Simulation summary

| compound | symmetry | case | theory | remark | result |
|---|---|---|---|---|---|
| gas-phase dissociative electron attachment e⁻ + GaMe2(CH2SiMe3) → GaMe(CH2SiMe3)⁻ + CH3 | - | - | r²SCAN-D4//ωB97X-D3(BJ) | not checked against measurements | thermochemical threshold at 0 K 1.90 eV |
| elementary step TiBr$_4$* + H* → TiBr$_3$* + HBr* on N/Ti-terminated TiN(100) | - | - | harmonic transition-state theory on RPBE//rev-vdW-DF2 | freeing the products takes more than this barrier; only an estimate, as no saddle converged; a reactant or product has no intact minimum | log10 of the forward rate constant in s⁻¹ at 200 °C, per site at unit coverages -5.8; log10 of the forward rate constant in s⁻¹ at 300 °C, per site at unit coverages -2.4; log10 of the forward rate constant in s⁻¹ at 400 °C, per site at unit coverages 0.1 |
| cleavage of the Zn–O bond in the Zn(OH)(H$_2$O)$_2$–OIn(OH)$_2$(H$_2$O) cluster (a model of In, Ga, Zn or Sn oxide, e.g. IGZO or ITO) by aqueous HF$_2$⁻ | - | with 3 extra explicit water molecules and 1 M etchant, route where the new group first attaches to the metal | ωB97M-V/SMD//B3LYP-D4 | this method missed its lab check; the change with temperature is unreliable; the metal has fewer neighbors than in many solids, so may react far more easily than its film; the metal may hold too few waters; ωB97M-V's barriers on metals are below measured ones; forms with a further bridge, which can be much lower, were left out | largest free energy barrier at 80 °C measured from the reactants or any preceding minimum 36.0 kJ/mol; log10 of the Eyring rate constant per bond (s⁻¹) at 80 °C and 1 M etchant 7.5 |
| metathesis reaction ZrCl$_4$ + SiH$_2$I$_2$ → ZrCl$_3$I + SiH$_2$ClI in the gas phase | - | - | CCSD(T)//ωB97X-D3(BJ) | not checked against measurements; its basis overbinds saddles with such heavy atoms, so the barrier is probably too low | ΔH‡(298 K) relative to separated reactants on the singlet surface 76.1 kJ/mol |
| ruthenium metal | No. 194 | free-standing (0001) nanofilm (thickness 1.07 nm), 5-atomic-layer slab, ordered N adsorption on the top side at a coverage of 7.9 × 10¹⁴ atoms/cm² | RPBE on rescaled r²SCAN geometries | - | DOS at E$_F$ per conductor atom 1.10 states/(eV atom) |
| reaction MoCl$_5$(g) + 5/2 HCOOH(g) → Mo(s) + 5/2 CO$_2$(g) + 5 HCl(g), per Mo atom deposited | - | - | ωB97M-V with measured sublimation enthalpies | this method missed its lab check | ΔH_298K for the reaction -1.31 eV |
| non-polar orthorhombic (Pbcn) HfO2 with Si on 3.12% of the cation sites and uncompensated vacancies on 1.56% of the O sites | - | stress-free, one quasi-random Hf31SiO63 cell | r²SCAN+rVV10 | - | cell volume divided by the number of cation sites 36.05 Å³ |
| the gas-phase dissociation GaFI → GaI + F | - | - | r²SCAN-D4//ωB97X-D3(BJ) | not checked against measurements | energy required to break the bond at T = 0 K 3.46 eV |
| OH-terminated amorphous SiO$_2$ (4.1 OH nm⁻²) | - | etch step (*O)2Si(OH)2 + H2O(g) + NH3(g) → (*O)Si(OH)3 + *OH + NH3(g) (H2O breaking the Si-O back bond, with NH3 as the proton's relay; once the site has reacted with 1 H2O), reacting Si initially has O nearest neighbors at 1.61, 1.63, 1.63 and 1.63 Å and loses its bond to the one at 1.63 Å, 1.45 nm² cell | r²SCAN+rVV10 | one patch of a glass that a learned potential made; one site of one small amorphous model; the surface is metastable, as it has a lower form | calculated gap between the highest occupied and lowest unoccupied levels of the thin slab before reaction, including surface states 6.30 eV; calculated HOMO–LUMO gap of the thin slab after the step (including surface states, any gaseous product removed) 6.37 eV |
| Al vacancy on Al-terminated D023 Al3Zr(112) | - | ideal bulk truncation, energetically most favorable termination | RPBE + transition-state theory with r²SCAN vibrations | the same calculation in r2SCAN missed its lab check on pure metals' adatoms; a lower path may exist | log10 of the defect diffusivity perpendicular to [$\bar{1}$10] in cm²/s at 300 °C -13.2; base-10 logarithm of the surface mass-transport coefficient δD in cm³ s⁻¹ across [$\bar{1}$10] at 100 °C, stoichiometric material -42.9; base-10 logarithm of the surface mass-transport coefficient δD in cm³ s⁻¹ across [$\bar{1}$10] at 300 °C, stoichiometric material -31.1; base-10 logarithm of the surface mass-transport coefficient δD in cm³ s⁻¹ across [$\bar{1}$10] at 400 °C, stoichiometric material -27.8 |
| ZnF$_2$(110) with a single extra ZnF$_2$ formula unit | - | reaction Zn* + 2 F* + 2 CH4(g) → Zn(CH3)2(g) + 2 HF(g) at the added Zn atom (originally bonded to 5 F), simulation cell with a 1.65 nm² cross-section parallel to the surface | rev-vdW-DF2//r²SCAN+rVV10 | r2SCAN+rVV10 missed its lab check on which materials etch | overall reaction energy per atom removed 3.47 eV |
| hydroxyl-covered monoclinic HfO$_2$($\bar{1}$11) with OH densities of 2.3 nm⁻² (terminal) and 2.3 nm⁻² (bridging) | - | C atom (bonded to 3 H and Al) of intact adsorbed AlMe3, adsorption density 0.76 nm⁻² | r²SCAN ΔSCF on r²SCAN+rVV10 geometries | its lab check passed, but had no case like this | E$_B$(C 1s) (adsorbate-free surface E$_{vac}$ = 0, calibrated to one experimental line) 287.70 eV |
| amorphous sp²-BN | - | one H2 molecule, most favorable site in one cell, center to nearest glass atom 2.99 Å before insertion, shortest contact after insertion 2.95 Å for H–B, no thermal motion | r²SCAN+rVV10 | the glass is a bond-switching model; for the intact gas, which may also react with the glass | rigid-host harmonic ω$_{max}$ of the guest 4310 cm-1; 2nd highest harmonic vibrational wavenumber of the guest in the rigid glass 290 cm-1; guest harm. vib. freq. (3rd highest, glass fixed) 230 cm-1; 4th highest harmonic eigenfrequency of the guest with the glass immobilised 170 cm-1 |
| amorphous InGaZnO_x (In/Ga/Zn molar ratio 1/1/4) | - | Zn atom (neighbours O at 1.91, 2.02 and 2.03 Å; H at 1.67 Å; nearest metal Zn at 2.86 Å; 1.67 Å from the defect) at an O vacancy holding two H (charge 0; as two H on metals; the missing O was bonded to 1 Ga and 2 Zn; nearest metals Zn at 1.8 Å, Zn at 1.9 Å, Ga at 2.4 Å, Zn at 3.3 Å and Ga at 3.3 Å) | HSE06 on r²SCAN geometries | such values missed their lab check; a learned potential made the glass | electric quadrupole interaction constant C_Q(⁶⁷Zn) 17.5 MHz; quadrupolar asymmetry parameter η$_Q$ 0.05 |
| an extra Co atom in amorphous HfO2 | - | mean over cells' lowest sites | DD-PBE0 on r²SCAN geometries | not checked against measurements; a learned potential made the glass | ε(+3/+2) − E$_v$ 1.56 eV; ε(+2/+1) − E$_v$ 3.77 eV; ε(+1/0) − E$_v$ 4.56 eV; ε(0/−1) − E$_v$ 4.87 eV |
| amorphous InGaZnO_x (In/Ga/Zn molar ratio 3/1/1) | - | Ga atom (bonded to 4 O and 1 H; to 4 O without the defect; 1.84 Å from the defect) at interstitial H (charge -1; as H on metal; nearest metals In at 1.8 Å, Ga at 1.8 Å, In at 3.1 Å, Ga at 3.1 Å and In at 3.4 Å) | r2SCAN | not checked against measurements; a learned potential made the glass; usually not the lowest form at this charge; without the cell's charged background, about 0.2 eV higher per unit of positive charge; with the core hole its sign may differ | Ga 1s binding energy shift in the initial-state approximation, relative to the Ga mean in the pristine film -0.15 eV; initial-state Ga 1s core-level shift (CLS) from the same atom's binding energy in the pristine structure -0.21 eV |
| reaction MoO$_2$Br⁺(g) → MoOBr⁺(g) + O(g) | - | - | ωB97M-V//ωB97X-D3(BJ) | not checked against measurements; unsure, as CCSD(T) disagrees | ΔE of dissociation at 0 K 4.90 eV |
| Nb in place of one Si atom 4.4 Å below the Si-terminated C54-TiSi2(111) surface | - | axes a < b < c | RPBE on rescaled rev-vdW-DF2 geometries | the same calculation in rev-vdW-DF2 missed its lab check on pure metals; the clean surface is partly reconstructed | substitution energy of Nb for Si relative to bulk Nb and bulk Si 1.41 eV |
| H at an O vacancy site in amorphous In Ga oxide with In and Ga in the atomic ratio 1:5 | - | q = -1, H–Ga = 1.58 Å, nearest O at 2.45 Å from H | r2SCAN | a learned potential made the glass; this method's wavenumbers just missed their lab check | largest harmonic wavenumber of the hydrogen vibrations 1811 cm-1; Bader charge on H -0.42 e |
| zinc(II) oxide | - | nickel-for-zinc substitution, defect conc. 1E20/cm3, q = +1, 3 unpaired e⁻, excl. free-carrier scattering | r²SCAN + T-matrix and Boltzmann transport | this method missed its lab check on dopants that give free carriers; leaves out scattering by the defect's spin or reorientation; the longest shear waves are probably too slow | average mass-only phonon-defect scattering rate at 0.5 THz 0.00013 ns⁻¹; average mass-only phonon-defect scattering rate at 1 THz 0.0019 ns⁻¹ |
| cation-codoped polar orthorhombic HfO$_2$ containing La (6.25% of cation sites) and Nb (6.25% of cation sites) | - | zero stress, single Hf$_{28}$La$_2$Nb$_2$O$_{64}$ SQS, lowest-energy unconstrained switching path found, 32 f.u. reversed | r²SCAN+rVV10 | - | transition-state volume per cation 33.97 Å³; calculated bandgap (at the transition state) 3.68 eV |
| ZrO$_2$ in the polar orthorhombic Pca2_1 structure with Gd replacing 3.12% and Sc replacing 3.12% of the cations, charge-balanced by vacancies on 1.56% of the O sites | - | cell and ions relaxed to zero stress, single Zr$_{30}$GdScO$_{63}$ SQS cell, single-domain state, 1 along the long axis, 3 along P measured from the fluorite phase | PBEsol | not checked against measurements | elastic stiffness constant C$_{44}$ 76 GPa; elastic stiffness constant C$_{55}$ 75 GPa; elastic stiffness constant C$_{66}$ 108 GPa |
| InGaZnO$_4$ (amorphous) | - | H atom (neighbours Zn at 1.66 Å (which has 3 O), In at 1.95 Å (4 O); nearest O at 2.75 and 2.78 Å) at an O vacancy holding two H (charge 0; as two H on metals; the missing O was bonded to 3 In and 1 Zn; nearest metals In at 2.1 Å, In at 2.3 Å, Zn at 2.3 Å, In at 2.4 Å and Zn at 2.9 Å) | LAK on r²SCAN geometries | such values missed their lab check, which had only other elements; a learned potential made the glass; includes a lasting rearrangement of the glass | ²H quadrupole coupling C_Q (eQV_zz/h) 0.049 MHz; quadrupolar asymmetry parameter η$_Q$ 0.67 |
| amorphous gallium zinc oxide with an atomic Ga:Zn ratio of 1:2 | - | O atom (neighbours Ga at 1.84 Å (which has 4 O), Ga at 1.84 Å (4 O), Zn at 1.96 Å (4 O)), pristine, quenched model 1 | r2SCAN | not checked against measurements; a learned potential made the glass | O 1s binding energy shift in the initial-state approximation, relative to the O mean in the pristine film 0.05 eV |